In experiments on Er (P63/mmc), the ordered moment is 9 μB (hcp, for Er, neutron diffraction).
Q: What does MS2 give for hcp elemental erbium (remark: 4f moments left out)?
A: The μ_spin(Er) is 0.00 Bohr magnetons.